Simulation summary

| Formula | Symmetry | Theory | Electrons' distance to the next band at their edge [eV] | Holes' least distance to the next band, among the states near their edge [eV] | Hole mass in the lightest direction [mₑ] | Hole mass in the heaviest direction [mₑ] | Distance from the holes' edge to the other spin's [eV] | Holes' distance to the next band at their edge [eV] |
|---|---|---|---|---|---|---|---|---|
| BiCsS$_4$Si | P2$_1$/c, no. 14 | DFT (r2SCAN) | 0.06 | 0.00 | 2.81 | 26.01 | 0.00 | 0.08 |
| Bi2WO6 | C2/m | r²SCAN+rVV10 | 0.19 | 0.01 | 1.07 | 30.35 | 0.00 | 0.17 |
| LiNbO3-type MgO$_3$Sn | - | r²SCAN+rVV10 | 3.91 | 0.00 | 2.84 | 3.03 | 0.00 | 0.20 |
| CdS$_4$Sr$_3$ | P$\bar{4}$3m, no. 215 | DFT (r2SCAN) | 1.65 | 0.00 | 10.44 | 10.44 | 0.00 | 0.00 |
| As$_2$CdO$_8$Zr | C2/m, no. 12 | r²SCAN+rVV10 | 0.85 | 0.41 | 1.18 | 36.21 | 0.00 | 0.96 |
| Dy3NTe3 | P21/c | r²SCAN+rVV10 | 0.31 | 0.21 | 0.23 | 1.07 | 0.00 | 0.27 |
| Nb2MoO6 | P42/mnm | r²SCAN+rVV10 | 0.97 | 0.53 | 0.93 | 4.13 | 0.00 | 0.64 |